amorphous Ta2O5 with 4.7 OH per nm², reaction O-AlEt2* + H2O → O-AlEt(OH)* + C2H6 (co-reactant's ligand exchange; following O-H* + AlEt3 → O-AlEt2* + C2H6; the grafted Al is bonded to one O and one OH of the surface), 1.27 nm² cell by transition-state theory on HSE06-D3(BJ)//r2SCAN+rVV10 (remark: r2SCAN+rVV10 missed its lab check on barriers; a lower path may exist; one patch of a glass that a learned potential made) -> lg(r/s⁻¹) per free surface site, gas → TS, 1 Torr, 100 °C -0.9, lg(r/s⁻¹) per free surface site, gas → TS, 1 Torr, 200 °C -0.2, lg(r/s⁻¹) per free surface site, gas → TS, 1 Torr, 300 °C 0.2, lg(r/s⁻¹) per free surface site, gas → TS, 1 Torr, 400 °C 0.5, lg(k/s⁻¹), adsorbed state → TS, at 100 °C 0.0, lg(k/s⁻¹), adsorbed state → TS, at 200 °C 2.7
α-cristobalite SiO2(101) with a single-silanol surface concentration of 4.9 × 10¹⁴ cm⁻², reaction O-SiH2(SiH3)* + NH3 → O-SiH2(NH2)* + SiH4 (co-reactant's ligand exchange; following O-H* + Si3H8 → O-SiH2(SiH3)* + SiH4; the grafted Si is bonded to one O of the surface), calculated in a cell of 1.63 square nanometers by transition-state theory on HSE06-D3(BJ)//r2SCAN+rVV10 with a ωB97M-V cluster correction (remark: r2SCAN+rVV10 missed its lab check on barriers; a higher saddle may lie on the way) -> log_10 r for barrier crossing from the gas phase (r in s⁻¹ per unoccupied site, p = 1 Torr, T = 100 °C) -10.8, log_10 r for barrier crossing from the gas phase (r in s⁻¹ per unoccupied site, p = 1 Torr, T = 200 °C) -8.2, log_10 r for barrier crossing from the gas phase (r in s⁻¹ per unoccupied site, p = 1 Torr, T = 300 °C) -6.4, log_10 r for barrier crossing from the gas phase (r in s⁻¹ per unoccupied site, p = 1 Torr, T = 400 °C) -5.1, log10(kf/s⁻¹) at 100 °C starting from the adsorbed pre-reaction complex -9.9, log10(kf/s⁻¹) at 200 °C starting from the adsorbed pre-reaction complex -5.3
Ge(100)-(2×1), with one H on each dimer atom, reaction Ge-H* + GaMe3 → Ge-GaMe2* + CH4 (ligand exchange on a hydrogen-ended surface), 1.28 nm² cell by transition-state theory on RPBE//r2SCAN+rVV10 (remark: not checked against measurements) -> lg(r/s⁻¹) per free surface site, gas → TS, 1 Torr, 100 °C -17.7, lg(r/s⁻¹) per free surface site, gas → TS, 1 Torr, 200 °C -14.0, lg(r/s⁻¹) per free surface site, gas → TS, 1 Torr, 300 °C -11.5, lg(r/s⁻¹) per free surface site, gas → TS, 1 Torr, 400 °C -9.7
amorphous ZrF4, ligand transfer F* + TiCl4 → Cl* + TiFCl3, which hands Cl to a top Zr atom (originally bonded to 6 F), simulation cell with a 1.39 nm² cross-section parallel to the surface by transition-state theory on RPBE//r2SCAN+rVV10 (remark: r2SCAN+rVV10 missed its lab check on barriers; a higher saddle may lie on the way; one site of one small amorphous model; the products lie above the transition state) -> log10 of the pseudo-first-order rate constant in s⁻¹ per free site, from the gas at 1 Torr and 150 °C -7.3, log10 of the pseudo-first-order rate constant in s⁻¹ per free site, from the gas at 1 Torr and 250 °C -5.8, log10 of the pseudo-first-order rate constant in s⁻¹ per free site, from the gas at 1 Torr and 350 °C -4.8